First-principles data

PBEsol ΔSCF on r2SCAN geometries predicts that S on C's site next to vanadium (V, which isn't a vacancy) on Si's site in 4H-SiC (P63mc) (4H polytype, charge +3, on the C site with 4 Si at 1.89 Å and the Si site with 4 C at 1.88 to 1.89 Å, atom: V with 4 C at 1.90 to 2.19 Å, 1 S at 2.47 Å and 3 Si at 2.58 to 2.59 Å, part of the defect) (remark: such values missed their lab check, which had only other elements; less sure, as charge may have moved towards the hole) has a V 2p CLS vs. substitutional vanadium (V) on the Si site in charge state +1 of 0.72 eV.